Computed values

SiTiZn2 (P4/mmm, No. 123), (001)-plane biaxial strain: +2% | r²SCAN | a-axis lattice constant: 3.833 Å | lattice constant c: 3.924 Å | density ρ: 5.955 g/cc | average nearest-neighbor distance: 2.710 Å | d_min(Si–first shell): 2.710 Å | largest Si–ligand distance in the first coordination shell: 2.743 Å
dimanganese arsenide (Mn2As) (P4/nmm, No. 129) | HSE | computed band gap: 0.00 eV
ZrIrCu (Cmcm), at 10 GPa | r2SCAN+D3(BJ)-ATM+SOC | volume: 15.5 A^3/atom
Al2NP (Pmn2_1, No. 31) | GW (G0W0 from r2SCAN) | computed minimum direct energy gap: 1.516 eV
Ga3Ir2Pd (P4/mmm, No. 123), applied [100]–[001] shear of +3% | r²SCAN (remark: without LO-TO splitting) | highest-frequency Γ mode without LO–TO splitting: 248 cm⁻¹
GaHNaSb (P3m1, No. 156) | r²SCAN | average electron effective mass: 0.24 m0
Cs2Se4TlV (I-42m, No. 121), P = 0.5 GPa | DD-r2SCANH | computed minimum direct energy gap: 2.970 eV
Ti6AuPd (Pm-3) | EAM (force field) | speed of sound (longitudinal, polycrystalline): 4.420 km/s | speed of sound (shear waves, polycrystal): 1.600 km/s | Debye temperature ΘD from the average sound velocity: 206.5 K